Simulation summary

We ran r²SCAN + a Boltzmann size-effect model on Al (single-crystalline, (111) top surface, I ∥ [10-1], specularity parameter p = 0 at all surfaces) and found that its thin-film resistivity at 295 K (5 nm thick) is 6.97 μΩ cm, its thin-film resistivity at 295 K (10 nm thick) is 4.66 μΩ cm and its thin-film resistivity at 295 K (20 nm thick) is 3.41 μΩ cm.

We ran r²SCAN + a Boltzmann size-effect model on TaB [Cmcm] ((001) top surface, current in that plane and perpendicular to [100], single crystal with fully diffuse surfaces) (remark: not checked against measurements; its bulk resistivity comes from a calculation that missed its lab check) and found that its thin-film resistivity at 295 K (5 nm thick) is 20.3 μΩ cm, its thin-film resistivity at 295 K (10 nm thick) is 14.6 μΩ cm and its thin-film resistivity at 295 K (20 nm thick) is 11.3 μΩ cm.

We ran r²SCAN + a Boltzmann size-effect model on Heusler Cu2HfAl [Fm-3m] (single-crystalline, (001) top surface, in-plane current with I ⟂ [110], specularity parameter p = 0 at all surfaces) (remark: not checked against measurements; its bulk resistivity comes from a calculation that missed its lab check) and found that its thin-film resistivity at 295 K (5 nm thick) is 20.9 μΩ cm, its thin-film resistivity at 295 K (10 nm thick) is 17.1 μΩ cm and its thin-film resistivity at 295 K (20 nm thick) is 15.0 μΩ cm.

When B1 TaC (Fuchs–Sondheimer p = 0, no grain-boundary scattering, averaged over orientations) is calculated with r²SCAN + a Boltzmann size-effect model (remark: not checked against measurements; its bulk resistivity comes from a calculation that missed its lab check; the phonons aren't converged), the thin-film resistivity at 295 K (5 nm thick) is 27.8 μΩ cm, the thin-film resistivity at 295 K (10 nm thick) is 24.2 μΩ cm, the thin-film resistivity at 295 K (20 nm thick) is 22.5 μΩ cm and the thin-film resistivity at 295 K (50 nm thick) is 21.5 μΩ cm.

We ran r²SCAN + a Boltzmann size-effect model on gamma-TiAl [P4/mmm] ((110) top surface, current along [1-10], single crystal with fully diffuse surfaces) (remark: not checked against measurements; its bulk resistivity comes from a calculation that missed its lab check) and found that its thin-film resistivity at 295 K (5 nm thick) is 22.9 μΩ cm, its thin-film resistivity at 295 K (10 nm thick) is 18.6 μΩ cm and its thin-film resistivity at 295 K (20 nm thick) is 16.3 μΩ cm.

We ran r²SCAN + a Boltzmann size-effect model on WRh3 [P63/mmc] ((0001) top surface, current along [11-20], single crystal with fully diffuse surfaces) (remark: not checked against measurements; its bulk resistivity comes from a calculation that missed its lab check) and found that its thin-film resistivity at 295 K (5 nm thick) is 32.1 μΩ cm, its thin-film resistivity at 295 K (10 nm thick) is 27.7 μΩ cm and its thin-film resistivity at 295 K (20 nm thick) is 25.3 μΩ cm.

We ran r²SCAN + a Boltzmann size-effect model on V3B4 [Immm] (single-crystalline, (111) top surface, I ∥ [1-10], specularity parameter p = 0 at all surfaces) (remark: not checked against measurements; its bulk resistivity comes from a calculation that missed its lab check) and found that its thin-film resistivity at 295 K (5 nm thick) is 17.0 μΩ cm, its thin-film resistivity at 295 K (10 nm thick) is 13.5 μΩ cm and its thin-film resistivity at 295 K (20 nm thick) is 11.6 μΩ cm.

When Ir (single-crystalline, (110) top surface, I ∥ [1-10], specularity parameter p = 0 at all surfaces) is calculated with r²SCAN + a Boltzmann size-effect model, the thin-film resistivity at 295 K (5 nm thick) is 7.31 μΩ cm, the thin-film resistivity at 295 K (10 nm thick) is 6.03 μΩ cm and the thin-film resistivity at 295 K (20 nm thick) is 5.32 μΩ cm.

We ran r²SCAN + a Boltzmann size-effect model on Cu3Al [Pmmn] ((101) top surface, current in that plane and perpendicular to [010], single crystal with fully diffuse surfaces, with the a axis shorter than b) (remark: not checked against measurements; its bulk resistivity comes from a calculation that missed its lab check) and found that its thin-film resistivity at 295 K (5 nm thick) is 12.0 μΩ cm, its thin-film resistivity at 295 K (10 nm thick) is 8.33 μΩ cm and its thin-film resistivity at 295 K (20 nm thick) is 6.32 μΩ cm.

We ran r²SCAN + a Boltzmann size-effect model on Zr4Al3 [P6/mmm] (single-crystalline, (0001) top surface, I ∥ [11-20], specularity parameter p = 0 at all surfaces) (remark: not checked against measurements; its bulk resistivity comes from a calculation that missed its lab check) and found that its thin-film resistivity at 295 K (5 nm thick) is 41.0 μΩ cm, its thin-film resistivity at 295 K (10 nm thick) is 35.6 μΩ cm and its thin-film resistivity at 295 K (20 nm thick) is 32.7 μΩ cm.

When Ti2SnC MAX phase (single-crystalline, (10-11) top surface, in-plane current with I ⟂ [-12-10], specularity parameter p = 0 at all surfaces) is calculated with r²SCAN + a Boltzmann size-effect model (remark: not checked against measurements; its bulk resistivity comes from a calculation that missed its lab check), the thin-film resistivity at 295 K (5 nm thick) is 48.8 μΩ cm, the thin-film resistivity at 295 K (10 nm thick) is 37.7 μΩ cm and the thin-film resistivity at 295 K (20 nm thick) is 32.1 μΩ cm.

When CsCl-type ScCu (single-crystalline, (110) top surface, I ∥ [001], specularity parameter p = 0 at all surfaces) is calculated with r²SCAN + a Boltzmann size-effect model (remark: not checked against measurements; its bulk resistivity comes from a calculation that missed its lab check), the thin-film resistivity at 295 K (5 nm thick) is 28.4 μΩ cm, the thin-film resistivity at 295 K (10 nm thick) is 25.4 μΩ cm and the thin-film resistivity at 295 K (20 nm thick) is 23.9 μΩ cm.

We ran r²SCAN + a Boltzmann size-effect model on alpha-ThSi2-type LaSi2 (single-crystalline, (110) top surface, in-plane current with I ⟂ [1-10], specularity parameter p = 0 at all surfaces) (remark: not checked against measurements; its bulk resistivity comes from a calculation that missed its lab check) and found that its thin-film resistivity at 295 K (5 nm thick) is 40.0 μΩ cm, its thin-film resistivity at 295 K (10 nm thick) is 32.0 μΩ cm and its thin-film resistivity at 295 K (20 nm thick) is 27.9 μΩ cm.

We ran r²SCAN + a Boltzmann size-effect model on LuNi4B [P6/mmm] (single-crystalline, (0001) top surface, I ∥ [11-20], specularity parameter p = 0 at all surfaces) (remark: not checked against measurements; its bulk resistivity comes from a calculation that missed its lab check) and found that its thin-film resistivity at 295 K (5 nm thick) is 40.9 μΩ cm, its thin-film resistivity at 295 K (10 nm thick) is 33.9 μΩ cm and its thin-film resistivity at 295 K (20 nm thick) is 30.1 μΩ cm.

We ran RPBE + a Boltzmann size-effect model on CsCl-type IrAl (Fuchs–Sondheimer p = 0, no grain-boundary scattering, averaged over orientations) (remark: not checked against measurements; its bulk resistivity comes from a calculation that missed its lab check) and found that its thin-film resistivity at 295 K (5 nm thick) is 23.9 μΩ cm, its thin-film resistivity at 295 K (10 nm thick) is 15.4 μΩ cm, its thin-film resistivity at 295 K (20 nm thick) is 10.4 μΩ cm and its thin-film resistivity at 295 K (50 nm thick) is 6.77 μΩ cm.

We ran r²SCAN + a Boltzmann size-effect model on MnP-type PdSi [Pnma] ((010) top surface, current in that plane and perpendicular to [100], single crystal with fully diffuse surfaces) (remark: not checked against measurements; its bulk resistivity comes from a calculation that missed its lab check) and found that its thin-film resistivity at 295 K (5 nm thick) is 27.9 μΩ cm, its thin-film resistivity at 295 K (10 nm thick) is 22.8 μΩ cm and its thin-film resistivity at 295 K (20 nm thick) is 19.7 μΩ cm.

When fcc Ca (single-crystalline, (110) top surface, in-plane current with I ⟂ [1-10], specularity parameter p = 0 at all surfaces) is calculated with r²SCAN + a Boltzmann size-effect model, the thin-film resistivity at 295 K (5 nm thick) is 18.7 μΩ cm, the thin-film resistivity at 295 K (10 nm thick) is 12.9 μΩ cm and the thin-film resistivity at 295 K (20 nm thick) is 9.61 μΩ cm.

We ran r²SCAN + a Boltzmann size-effect model on Ni3Sb [Pmmn] ((001) top surface, current along [100], single crystal with fully diffuse surfaces, with the a axis shorter than b) (remark: not checked against measurements; its bulk resistivity comes from a calculation that missed its lab check) and found that its thin-film resistivity at 295 K (5 nm thick) is 14.4 μΩ cm, its thin-film resistivity at 295 K (10 nm thick) is 11.6 μΩ cm and its thin-film resistivity at 295 K (20 nm thick) is 10.1 μΩ cm.

We ran r²SCAN + a Boltzmann size-effect model on LaCu2 [P6/mmm] ((10-10) top surface, current in that plane and perpendicular to [0001], single crystal with fully diffuse surfaces) (remark: not checked against measurements; its bulk resistivity comes from a calculation that missed its lab check) and found that its thin-film resistivity at 295 K (5 nm thick) is 25.0 μΩ cm, its thin-film resistivity at 295 K (10 nm thick) is 21.0 μΩ cm and its thin-film resistivity at 295 K (20 nm thick) is 18.7 μΩ cm.

We ran r²SCAN + a Boltzmann size-effect model on AlB2 [P6/mmm] (single-crystalline, (10-11) top surface, in-plane current with I ⟂ [-12-10], specularity parameter p = 0 at all surfaces) (remark: not checked against measurements; its bulk resistivity comes from a calculation that missed its lab check) and found that its thin-film resistivity at 295 K (5 nm thick) is 9.47 μΩ cm, its thin-film resistivity at 295 K (10 nm thick) is 6.80 μΩ cm and its thin-film resistivity at 295 K (20 nm thick) is 5.29 μΩ cm.

We ran r²SCAN + a Boltzmann size-effect model on RhBe [Pm-3m] ((110) top surface, current along [001], single crystal with fully diffuse surfaces) (remark: not checked against measurements; its bulk resistivity comes from a calculation that missed its lab check) and found that its thin-film resistivity at 295 K (5 nm thick) is 10.7 μΩ cm, its thin-film resistivity at 295 K (10 nm thick) is 8.42 μΩ cm and its thin-film resistivity at 295 K (20 nm thick) is 7.17 μΩ cm.

When YRh2Si2 [I4/mmm] (Fuchs–Sondheimer p = 0, no grain-boundary scattering, averaged over orientations) is calculated with r²SCAN + a Boltzmann size-effect model (remark: not checked against measurements; its bulk resistivity comes from a calculation that missed its lab check), the thin-film resistivity at 295 K (5 nm thick) is 38.8 μΩ cm, the thin-film resistivity at 295 K (10 nm thick) is 30.1 μΩ cm, the thin-film resistivity at 295 K (20 nm thick) is 25.4 μΩ cm and the thin-film resistivity at 295 K (50 nm thick) is 22.6 μΩ cm.

When LiPtGa2 [Fm-3m] ((111) top surface, current along [10-1], single crystal with fully diffuse surfaces) is calculated with r²SCAN + a Boltzmann size-effect model (remark: not checked against measurements; its bulk resistivity comes from a calculation that missed its lab check), the thin-film resistivity at 295 K (5 nm thick) is 22.6 μΩ cm, the thin-film resistivity at 295 K (10 nm thick) is 16.4 μΩ cm and the thin-film resistivity at 295 K (20 nm thick) is 13.3 μΩ cm.

When Sc2RuIn [P4/mmm] (single-crystalline, (111) top surface, I ∥ [1-10], specularity parameter p = 0 at all surfaces) is calculated with r²SCAN + a Boltzmann size-effect model (remark: not checked against measurements; its bulk resistivity comes from a calculation that missed its lab check), the thin-film resistivity at 295 K (5 nm thick) is 53.8 μΩ cm, the thin-film resistivity at 295 K (10 nm thick) is 36.1 μΩ cm and the thin-film resistivity at 295 K (20 nm thick) is 26.6 μΩ cm.